crystal  symmetry  theory  bulk modulus [GPa]
Li4Mg24Zn8Hf3O40  P1  DFT (r2SCAN)  161
MnCoB2  P-1  DFT (r2SCAN)  268
K3CuF6  P2_1/c  DFT (r2SCAN)  43
Ti5CuSb3  P6_3/mcm  DFT (r2SCAN)  129